Computed values

LiBiCl4 in C2/m by PBE+D3(BJ) => average of the 6 shortest interatomic distances from the Li site 2.618 Å